First-principles data

| compound | system | method | remark | W 4f7/2 core-level binding energy (CLBE, Fermi-level reference, aligned to one measured peak) [eV] | E$_B$(W 4f7/2) − E$_B$(substrate W 4f7/2) [eV] |
|---|---|---|---|---|---|
| bare W(110) slab | surface W atom (bonded to H and 10 W, and to Si of the adsorbate; level with the adsorbate-free surface's top heavy atom) beside reacted SiHCl3 (split into Cl2HSi (on W) and Cl (on W)), 0.88 nm⁻² coverage | PBEsol ΔSCF on r²SCAN+rVV10 geometries | its lab check passed, but had no case like this; other products may be lower | 31.02 | -0.37 |